DFT results

formula  symmetry  method  ΔE_f [eV per atom]
tetragonal ordered Sr1.5Ca0.5Ga  P4/mmm  DFT (LDA)  -0.26